thallium gallium fluoride TlGaF6 (R-3, No. 148), Zn-for-Ga substitution, site fraction 1/4 / DFT-r2SCAN / ΔE_sub 4.39 eV